Calculated properties

ordered Ga$_{0.125}$Al$_{0.875}$N [Cm], Ar$_\text{i}$ center, chemically ordered alloy; r2SCAN with HSE06 band edges (remark: the carriers may be the host's own; a lower state may be missing; an unsure finite-size correction; a charge may not be stable; the host's gap may be too narrow); (+2/+1) defect level above the top of the valence band: 1.02 eV; (+2/+1) defect level below the bottom of the conduction band: 4.20 eV
rutile TiO2 [P42/mnm], vacancy of O, net spin 0 μB at charge +2 and 1 μB at charge +1; DD-r2SCAN (remark: depends on the cell's size); (+2/+1) defect level above the top of the valence band: 3.10 eV; (+2/+1) defect level below the bottom of the conduction band: 0.37 eV
cubic scandium oxide [Ia$\bar{3}$], Mo$_\text{i}$ center; G₀W₀@r2SCAN + r2SCAN relaxation energies (remark: a lower state may be missing; less sure for a partly filled d or f shell; the host's gap may be too narrow; not converged with the cell's size; not checked against measurements); (+1/0) defect level above the top of the valence band: 4.35 eV
Ga3AlP4 [P-43m], F on P's site, an ordered alloy; HSE06 (remark: a charge may not be stable); (0/−2) defect level above the top of the valence band: 2.13 eV; (0/−2) defect level below the bottom of the conduction band: 0.16 eV
monoclinic hafnium oxide, Nb$_\text{Hf}$–Si$_\text{Hf}$ center, spin-polarized, total moment 1 μB at charge state -2 and 2 μB at charge state -3; r²SCAN (remark: may be a broken-symmetry spin state; the pair isn't bound at some charges; this method missed its lab check); (−2/−3) defect level above the top of the valence band: 4.52 eV; (−2/−3) defect level below the bottom of the conduction band: 0.06 eV
ordered In$_{0.5}$Al$_{0.5}$P [P$\bar{4}$m2], Cr$_\text{In}$ center; DD-RSH-CAM (remark: less sure for a partly filled d or f shell; this method missed its lab check); (0/−1) defect level above the top of the valence band: 0.79 eV; (0/−1) defect level below the bottom of the conduction band: 1.58 eV
Si (silicon), Pt$_\text{Si}$–Te$_\text{Si}$ center, spin-polarized, total moment 0 μB at charge state +2 and 1 μB at charge state +1; DD-r2SCAN; (+2/+1) defect level above the top of the valence band: 0.23 eV; (+2/+1) defect level below the bottom of the conduction band: 0.92 eV
C [Fd-3m], Be on C's site next to N on C's site, in its lowest form at each charge; HSE06; (0/−1) defect level above the top of the valence band: 1.25 eV; pressure coefficient of ε(0/-1) − E$_V$: -1 meV/GPa; pressure coefficient of E$_C$ − ε(0/-1): 7 meV/GPa
ZnSe (zinc selenide), Nb$_\text{Zn}$ center; r2SCAN with HSE06 band edges (remark: less sure for a partly filled d or f shell; a charge may not be stable; an unsure finite-size correction; the host's gap may be too narrow); (+3/+2) defect level above the top of the valence band: 0.14 eV; (+3/+2) defect level below the bottom of the conduction band: 2.28 eV
rutile germanium dioxide, Al$_\text{Ge}$–v$_\text{O}$ center, lowest formation energy configuration for each q; HSE06 (remark: its two charges lie on unlike sites or axes; not checked against measurements); (+1/−1) defect level above the top of the valence band: 2.96 eV; pressure coefficient of ε(+1/-1) − E$_V$: 2 meV/GPa; pressure coefficient of E$_C$ − ε(+1/-1): 51 meV/GPa
ordered Mg$_{0.25}$Zn$_{0.75}$Se [P$\bar{4}$3m], N$_\text{i}$ center, chemically ordered alloy; DD-RSH-CAM (remark: a lower state may be missing; this method missed its lab check); (+1/0) defect level above the top of the valence band: 1.07 eV; (+1/0) defect level below the bottom of the conduction band: 2.30 eV; (0/−1) defect level above the top of the valence band: 2.28 eV; (0/−1) defect level below the bottom of the conduction band: 1.09 eV
zircon-type hafnium silicate, As$_\text{i}$ center; HSE06 (remark: a lower state may be missing; an unsure finite-size correction; the host's gap may be too narrow; this method missed its lab check); (+5/+3) defect level above the top of the valence band: 1.91 eV; (+5/+3) defect level below the bottom of the conduction band: 5.33 eV
an extra Sr atom in hydrogenated amorphous silicon, with 10% H, mean over cells' lowest sites; r²SCAN (remark: not checked against measurements; a learned potential made the glass; a charge between them is left out, as it didn't stay on the guest); (+2/0) defect level above the top of the valence band: 0.55 eV
ordered Hf$_{0.5}$Zr$_{0.5}$O$_2$ [Pc], v$_\text{O}$–v$_\text{Zr}$ center, O site, 1 Hf + 2 Zr neighbours at a mean 2.11 Å, net moment 1 μB at charge +1 and 0 μB at charge 0, metastable form at charge +1; r²SCAN (remark: this method missed its lab check); (+1/0) defect level above the top of the valence band: 0.26 eV; (+1/0) defect level below the bottom of the conduction band: 4.20 eV
monolayer puckered GeSe (free-standing) containing Si_Ge; HSE06 (remark: one charge is never the lowest in HSE06 (negative U); an unsure charge correction; a charge is only barely stable; such values missed their lab check); (−1/−2) defect level above the top of the valence band: 1.60 eV; (−1/−2) defect level below the bottom of the conduction band: 0.31 eV; ε(-1/-2) − E$_{vac}$: -3.52 eV
Pb$_2$ZrTiO$_6$ (PZT 50/50) [R3m], Mn$_\text{Zr}$ center; DD-RSH-CAM (remark: less sure for a partly filled d or f shell; the carriers may be the host's own; a charge may not be stable; this method missed its lab check); (−2/−3) defect level above the top of the valence band: 3.27 eV; (−2/−3) defect level below the bottom of the conduction band: 1.15 eV
Ta_Mo in freestanding 1L MoS$_2$ (2H phase, biaxial strain ε = −2%); r2SCAN+rVV10 (remark: depends on the cell's size; such values missed their lab check); (+1/0) defect level above the top of the valence band: -0.27 eV; (+1/0) defect level below the bottom of the conduction band: 2.30 eV; ε(+1/0) − E$_{vac}$: -6.37 eV
cubic yttrium oxide [Ia$\bar{3}$], H$_\text{i}$ center, overall spin moment 1 μB when the defect charge is 0, 0 μB when it is -1, metastable arrangement when it is 0; HSE06 (remark: one charge is never the lowest (negative U)); (0/−1) defect level above the top of the valence band: 1.79 eV; (0/−1) defect level below the bottom of the conduction band: 3.87 eV
alpha-quartz SiO2 [P3221], C on O's site next to interstitial Cu, net spin 1 μB at charge 0 and 0 μB at charge -1, in a metastable form at charge 0; HSE06; (0/−1) defect level above the top of the valence band: 4.40 eV; (0/−1) defect level below the bottom of the conduction band: 3.43 eV
GaN (gallium nitride), Ta$_\text{i}$ center, spin-polarized, total moment 0 μB at charge state +3 and 1 μB at charge state +2; DD-r2SCAN (remark: the same atoms are lower as another defect); (+3/+2) defect level above the top of the valence band: 2.40 eV; (+3/+2) defect level below the bottom of the conduction band: 1.29 eV
4H-silicon carbide, Mg$_\text{Si}$–H$_\text{i}$ center, lowest formation energy configuration for each q; r²SCAN (remark: one charge would lose its carrier to a band; not checked against measurements); (+1/0) defect level above the top of the valence band: -0.01 eV; pressure coefficient of ε(+1/0) − E$_V$: 5 meV/GPa; pressure coefficient of E$_C$ − ε(+1/0): -3 meV/GPa
tungstenite (tungsten disulfide) [P6$_3$/mmc], H$_\text{i}$ center, overall spin moment 0 μB when the defect charge is +1, 1 μB when it is 0, metastable arrangement when it is +1; HSE06; (+1/0) defect level above the top of the valence band: 0.95 eV; (+1/0) defect level below the bottom of the conduction band: 0.56 eV
alpha-alumina, Re$_\text{Al}$ center, spin-polarized, total moment 2 μB at charge state +2 and 3 μB at charge state +1; DD-r2SCAN; (+2/+1) defect level above the top of the valence band: 2.69 eV; (+2/+1) defect level below the bottom of the conduction band: 7.46 eV
ZnInGaO$_4$ (indium gallium zinc oxide) [R3m], Ba$_\text{In}$ center; DD-RSH-CAM (remark: the host's gap may be too wide; this method missed its lab check); (+1/−1) defect level above the top of the valence band: 1.94 eV; (+1/−1) defect level below the bottom of the conduction band: 2.54 eV